Q: What does harmonic transition-state theory on rev-vdW-DF2 give for the reaction CH3OH* → CH2OH* + H* on Ru(0001) precovered with 1.9 (EtCp) per nm² (1.59 nm² cell) (remark: this method missed its lab check on clean surfaces' barriers)?
A: The log10 of the forward rate constant in s⁻¹ at 200 °C is 5.1, the log10 of the forward rate constant in s⁻¹ at 300 °C is 6.2, the log10 of the forward rate constant in s⁻¹ at 400 °C is 6.9 and the log10 of the reverse reaction rate per site in s⁻¹ at unit coverages and 300 °C is 4.3.

Q: What does harmonic transition-state theory on rev-vdW-DF2 give for the dissociation of adsorbed H2 into 2 H adatoms on Mo(321) with SiCl preadsorbed at 5.4 nm⁻² (surface cell area 1.11 nm²) (remark: this method missed its lab check on clean surfaces' barriers; an adsorbed state may be short-lived; it may split as it lands; the layer is metastable)?
A: The log10 of the forward rate constant in s⁻¹ at 200 °C is 12.2, the log10 of the forward rate constant in s⁻¹ at 300 °C is 12.4 and the log10 of the forward rate constant in s⁻¹ at 400 °C is 12.5.

Q: What does harmonic transition-state theory on optB88-vdW//rev-vdW-DF2 give for the dissociation of adsorbed N2H4 into adsorbed NH2NH and H on Cl-precovered Rh(111) (6.0 Cl atoms per nm²) (surface cell area 1.01 nm²) (remark: the same calculation in rev-vdW-DF2 missed its lab check on clean surfaces' barriers)?
A: The log10 of the forward rate constant in s⁻¹ at 200 °C is 2.1, the log10 of the forward rate constant in s⁻¹ at 300 °C is 4.1, the log10 of the forward rate constant in s⁻¹ at 400 °C is 5.5 and the log10 of the reverse reaction rate per site in s⁻¹ at unit coverages and 300 °C is 5.8.

Q: What does harmonic transition-state theory on r²SCAN+rVV10//rev-vdW-DF2 give for the elementary step *Mo(OH)Cl4 → *MoOCl4 + *H on tetragonal-phase MoSi2(110) with mixed Mo/Si termination (remark: the same calculation in rev-vdW-DF2 missed its lab check on barriers)?
A: The log10 of the forward rate constant in s⁻¹ at 200 °C is -2.3, the log10 of the forward rate constant in s⁻¹ at 300 °C is 0.4, the log10 of the forward rate constant in s⁻¹ at 400 °C is 2.2 and the log10 of the reverse reaction rate per site in s⁻¹ at unit coverages and 300 °C is 1.6.

Q: What does harmonic transition-state theory on rev-vdW-DF2 give for the dissociation of adsorbed CH3CH2CH2 into adsorbed CH3CHCH2 and H on Ir(211) (remark: this method missed its lab check on barriers)?
A: The log10 of the forward rate constant in s⁻¹ at 200 °C is 11.2, the log10 of the forward rate constant in s⁻¹ at 300 °C is 11.4, the log10 of the forward rate constant in s⁻¹ at 400 °C is 11.6 and the log10 of the reverse reaction rate per site in s⁻¹ at unit coverages and 300 °C is 4.3.

Task: estimate the harmonic transition-state theory on optB88-vdW//rev-vdW-DF2 result for TiCl4* dissociation to TiCl3* + Cl* over Ti-precovered (17.6 nm⁻²), Si-terminated C54-TiSi2(111) (surface cell area 1.36 nm²) (remark: the same calculation in rev-vdW-DF2 missed its lab check on clean surfaces' barriers; it may split as it lands; the program warned about an electronic state; may be too fast, as any rise to the separated fragments isn't counted).
Answer: log10 of the forward rate constant in s⁻¹ at 200 °C 11.2, log10 of the forward rate constant in s⁻¹ at 300 °C 11.5 and log10 of the forward rate constant in s⁻¹ at 400 °C 11.7

Task: estimate the harmonic transition-state theory on rev-vdW-DF2 result for the reaction Ti(N(CH3)2)2Cl2* → Ti(N(CH3)2)2Cl* + Cl* on Al-terminated γ-TiAl(110) (remark: this method missed its lab check on barriers).
Answer: log10 of the forward rate constant in s⁻¹ at 200 °C 7.4, log10 of the forward rate constant in s⁻¹ at 300 °C 8.5, log10 of the forward rate constant in s⁻¹ at 400 °C 9.2, log10 of the reverse reaction rate per site in s⁻¹ at unit coverages and 300 °C 8.6 and reactive sticking coefficient at 300 °C (log10) 0.0